- Ir3MoSc4 (I4/mmm): DFT (r2SCAN) density of electronic states g(E) within roughly 0.2 eV on either side of the Fermi level 0.654 states/eV per atom
- PbCr5 (Cmmm): MN15-L density of electronic states g(E) within roughly 0.2 eV on either side of the Fermi level 0.568 states/eV per atom
- Cu4Sc3 (I4/mmm): DFT (LDA) density of electronic states g(E) within roughly 0.2 eV on either side of the Fermi level 0.960 states/eV per atom, largest local magnetic moment (spin contribution) 0.000 μB
- AlAg2BaTe4 (I-42m), constrained to the BaAg2AlSe4 lattice: rMS-RPBEl density of electronic states g(E) within roughly 0.2 eV on either side of the Fermi level 0.301 states/eV per atom
- ZrTe2 (P63/mmc): r2SCAN+D3(BJ) (remark: doubtful: the average over energy may be far from the value at the Fermi level itself, and can even change the other way) density of electronic states g(E) within roughly 0.2 eV on either side of the Fermi level 0.269 states/eV per atom
- Co2WAl3 (P-4m2): DFT (PBEsol) density of electronic states g(E) within roughly 0.2 eV on either side of the Fermi level 0.946 states/eV per atom, shear modulus (VRH average) 44.40 GPa, E_VRH 121.5 GPa, single-crystal elastic constant C11 245.9 GPa, single-crystal elastic constant C12 114.4 GPa, single-crystal elastic constant C13 109.8 GPa
- CuSrBaP2 (Cmc21), biaxial ε∥ = -1%, (001) plane: DFT (r2SCAN) density of electronic states g(E) within roughly 0.2 eV on either side of the Fermi level 0.559 states/eV per atom, energy relative to the unstrained structure 1.525 meV atom⁻¹, half-trace of the in-plane stress tensor (compression negative) -0.827 GPa
- Mn3B4 (Immm), at a pressure of 16 GPa: DFT (r2SCAN) density of electronic states g(E) within roughly 0.2 eV on either side of the Fermi level 0.315 states/eV per atom, spin polarization near the Fermi level -4.24 %, largest local magnetic moment (spin contribution) 2.343 μB; vs experiment: Mn3B4 (orthorhombic, Immm) at ambient pressure: ordered moment 0.44 μB (for Mn, 4.2 K, Mn II site)
- Hf2BAs (Cmcm): AM05 density of electronic states g(E) within roughly 0.2 eV on either side of the Fermi level 0.355 states/eV per atom
- Sn3InNi3 (Cm): DFT (r2SCAN) density of electronic states g(E) within roughly 0.2 eV on either side of the Fermi level 0.453 states/eV per atom
- Ti2Hf4SiGe3 (Amm2), uniaxial [100] strain of +2.4%, laterally clamped: DFT (r2SCAN) density of electronic states g(E) within roughly 0.2 eV on either side of the Fermi level 0.769 states/eV per atom, energy relative to the unstrained structure 7.412 meV atom⁻¹, stress along the uniaxial loading direction (positive for tension) 5.351 GPa
- cubic perovskite MoBaO3: TM density of electronic states g(E) within roughly 0.2 eV on either side of the Fermi level 0.392 states/eV per atom
- Pt3Pd3W2 (C222): DFT (r2SCAN) density of electronic states g(E) within roughly 0.2 eV on either side of the Fermi level 0.608 states/eV per atom
- Cu4PtNb (F-43m): MS2 density of electronic states g(E) within roughly 0.2 eV on either side of the Fermi level 0.584 states/eV per atom
- AsSe2 (R-3m): r2SCAN+D4 density of electronic states g(E) within roughly 0.2 eV on either side of the Fermi level 0.511 states/eV per atom
- InAg2Sc3 (P4/mmm): DFT (r2SCAN) density of electronic states g(E) within roughly 0.2 eV on either side of the Fermi level 0.716 states/eV per atom, shear modulus (VRH average) 36.96 GPa, E_VRH 96.61 GPa, single-crystal elastic constant C11 113.8 GPa, single-crystal elastic constant C12 64.78 GPa, single-crystal elastic constant C13 71.91 GPa
- WMo5N3 (P3m1), +3% biaxial strain in the (0001) plane: r2SCAN+SOC density of electronic states g(E) within roughly 0.2 eV on either side of the Fermi level 0.611 states/eV per atom, energy relative to the unstrained structure 34.87 meV atom⁻¹, half-trace of the in-plane stress tensor (compression negative) 13.85 GPa
- Ti3Ta3C4 (P3m1): optPBE-vdW density of electronic states g(E) within roughly 0.2 eV on either side of the Fermi level 0.698 states/eV per atom
- Sn6AuCu3 (R-3m), constrained to the Pd3AuSn6 lattice: DFT (r2SCAN) density of electronic states g(E) within roughly 0.2 eV on either side of the Fermi level 0.417 states/eV per atom
- Ti3NbFe2 (P4/mmm): DFT (PBEsol) density of electronic states g(E) within roughly 0.2 eV on either side of the Fermi level 0.657 states/eV per atom, shear modulus (VRH average) 69.23 GPa, E_VRH 184.2 GPa, single-crystal elastic constant C11 338.7 GPa, single-crystal elastic constant C12 99.88 GPa, single-crystal elastic constant C13 128.5 GPa
- GaNi2Y (P63/mmc): SCAN+rVV10 density of electronic states g(E) within roughly 0.2 eV on either side of the Fermi level 0.555 states/eV per atom
- NpBr4 (I41/amd): PBEsol+SOC (remark: doubtful) density of electronic states g(E) within roughly 0.2 eV on either side of the Fermi level 0.990 states/eV per atom
- FeRe7 (Fm-3m): DFT (r2SCAN) density of electronic states g(E) within roughly 0.2 eV on either side of the Fermi level 0.765 states/eV per atom, spin polarization near the Fermi level -3.81 %, largest local magnetic moment (spin contribution) 2.261 μB
- La2Ir4GeSi3 (P-4m2), -2.4% biaxial strain in the (001) plane: DFT (r2SCAN) (remark: doubtful) density of electronic states g(E) within roughly 0.2 eV on either side of the Fermi level 0.542 states/eV per atom
- Ge2HgS2Te (P-3m1): TASK density of electronic states g(E) within roughly 0.2 eV on either side of the Fermi level 0.130 states/eV per atom
- InAuPd4 (C2/m): DFT (PBEsol) density of electronic states g(E) within roughly 0.2 eV on either side of the Fermi level 0.484 states/eV per atom
- CoSbTe (Pmn21), on the lattice of IrSbTe: OFR2 density of electronic states g(E) within roughly 0.2 eV on either side of the Fermi level 0.267 states/eV per atom
- InAuSc2 (P4/mmm): HISS+SOC density of electronic states g(E) within roughly 0.2 eV on either side of the Fermi level 0.427 states/eV per atom, ⟨vF⟩ 5.730 10⁵ m/s
- Cu3Ti-type SnCu3, strained +1.2% in shear between [100] and [010]: MS-B86bl density of electronic states g(E) within roughly 0.2 eV on either side of the Fermi level 0.267 states/eV per atom
- PbCdP2 (P-4m2): DFT (PBEsol) density of electronic states g(E) within roughly 0.2 eV on either side of the Fermi level 0.101 states/eV per atom, shear modulus (VRH average) 23.26 GPa, E_VRH 61.44 GPa, single-crystal elastic constant C11 90.34 GPa, single-crystal elastic constant C12 33.74 GPa, single-crystal elastic constant C13 47.40 GPa
- Cu2AgCo (Pmm2): DFT (PBEsol) density of electronic states g(E) within roughly 0.2 eV on either side of the Fermi level 0.684 states/eV per atom, spin polarization near the Fermi level -51.37 %, largest local magnetic moment (spin contribution) 1.687 μB
- Zr3Fe2Cu (Cmmm), +2% biaxial strain in the (001) plane: LDA (VWN) density of electronic states g(E) within roughly 0.2 eV on either side of the Fermi level 0.714 states/eV per atom